First-principles data

Mg<sub>2</sub>N<sub>2</sub>Sr (#164) by DFT-LDA -> electron effective mass 0.51 m_e